{"compound": "MgPtAl", "space_group": "F-43m", "method": "r²SCAN, for the best-conducting or the mean polarisation", "remark": "above a zero of ε1 at 4.10 eV that is too damped to count", "lowest plasmon energy (best-conducting or mean polarization) [eV]": 7.51}
{"compound": "SrCa3Pt", "space_group": "Cmmm", "method": "r²SCAN, for the best-conducting or the mean polarisation", "remark": "above a zero of ε1 at 4.60 eV that is too damped to count", "lowest plasmon energy (best-conducting or mean polarization) [eV]": 8.67}